Lu2HfSnS6 (space group C2/m, monoclinic); r2SCAN+rVV10; shear modulus μ 33 GPa; E-modulus 80 GPa
Nb3Sb (space group Pm-3n), (221) surface; DFT (r2SCAN); surface energy γ 2.15 J m-2
OsSbSe (space group P2_1/c, monoclinic); r2SCAN+rVV10; B_0 138 GPa
NaCoTiO4 (space group P2_1/m, monoclinic); hybrid DFT (HSE06); computed smallest direct gap 4.24 eV
HfNiCu2 (space group Pmmn, orthorhombic); DFT (r2SCAN); ρ_ph(300 K) along the best-conducting direction (r2SCAN) 14.92 uOhm cm; r2SCAN electrical resistivity anisotropy ratio (max/min) 2.42; phonon contribution to the resistivity at 77 K (Ziman formula, r2SCAN meta-GGA) 4.14 uOhm cm; r2SCAN relative temperature coefficient of the electron-phonon resistivity, d(ln ρ)/dT, at 300 K 0.355 % per K; Drude mean free time of electrons at 300 K from the r2SCAN functional 12.0 fs; Drude plasma frequency calculated with r2SCAN 4.14 eV
Sc4C3 (space group Cmmm); r2SCAN+rVV10; shear modulus μ 75 GPa; E-modulus 185 GPa
AuHg2 (space group P63/mmc); r2SCAN+rVV10; density 15.74 g/cm^3; energy relative to competing phases 101 meV per atom; cohesive energy of the solid 1.68 eV atom⁻¹; total density of states (TDOS) at E_F 0.29 per eV per atom
Ba4La8Zn3FeO20 (space group P-42m, tetragonal); r2SCAN+U; mean atomic volume 15.4 Å3/atom
Li3Tl3Cu2In2S10 (space group C2, monoclinic), neutral Cu vacancy, under copper-rich conditions; DFT (r2SCAN); ΔE_f 1.41 eV
CaRuO4 (space group Pbcn, orthorhombic); DFT (r2SCAN); total magnetic moment per atom 0.00 Bohr magnetons per atom
Hg3Cd2Be5Te10 (space group I-42d); DFT (r2SCAN); optical dielectric constant calculated with r2SCAN 8.60
Lu2RuAl (space group P4/mmm, tetragonal); DFT (r2SCAN); surface energy γ of the lowest-energy face in its most stable termination 0.68 J m-2; WF of the most easily formed facet in its most stable termination 2.93 eV